ScF3 (Pnma): calculated and measured properties

Density
- calculated, DFT (r2SCAN): 3.98 g/cm³
- calculated, DFT (PBEsol): 3.98 g/cm³
- calculated, r2SCAN+rVV10: 4.05 g/cm³
- calculated, DFT (PBE): 3.711 g/cm³
- measured: 4 g/cm³ (ScF3(II), orthorhombic, X-ray density, metastable phase made at 100 kbar)